formula, space group, functional, remark, result, measured
Fe, P6/mmm, r²SCAN-L, doubtful: it relaxed to a cell whose proportions differ from the given one's by over 8%, density of states within about 0.2 eV of the Fermi energy 0.866 states/eV per atom; Fermi-surface average of vF 3.263 10⁵ m/s; spin polarisation in the vicinity of the Fermi level -50.42 %; highest spin moment of any atom 2.696 Bohr magnetons, "Fe (fcc, Fm-3m): ordered moment = 0.7 μB (for Fe, metastable fcc phase)"
Rh6CoCuGa8, "I4/mmm, No. 139", GGA-PBEsol, -, calculated band gap 0.00 eV, -